Computed values

## tetragonal AgInS2
HSE06@PBE results
computed minimum direct energy gap: 1.363 eV
experiment: band gap = 1.87 eV (tetragonal chalcopyrite)

## rhombohedral MoS2, two-dimensional crystal, 4-layer-thick film
non-SCC DFTB+LJ (tight binding) results
computed minimum direct energy gap: 2.101 eV

## Sb2Se2Te (R3m), two-dimensional crystal, 1 monolayer
PBE0@PBE results
computed minimum direct energy gap: 1.834 eV

## cubic BAs (F-43m), (110) surface plane, 11.8 Å thin film
GGA-PBEsol results
remark: doubtful: the gap is so narrow that the bands may be crossed or inverted
computed minimum direct energy gap: 1.152 eV
experiment: bulk BAs (F-43m): smallest direct gap = 4.12 eV (298 K, ellipsometry)

## wurtzite MgTe (P63mc), (11-20) surface, 9.2 Å film
r²SCAN results
computed minimum direct energy gap: 3.273 eV
experiment: bulk MgTe (β, wurtzite, P63mc): band gap = 3.49 eV (direct)

## InAl2Sb3 (P3m1), (11-20) surface plane, 9.0 Å thin film
GGA-PBE results
computed minimum direct energy gap: 1.200 eV

## marcasite-type OsP2 (Pnnm), (010) surface, 8.8 Å film
HSE results
computed minimum direct energy gap: 1.256 eV

## Zn2CdHg3Te6 (Cm), (010) surface plane, 6.7 Å thin film
HSE results
computed minimum direct energy gap: 2.299 eV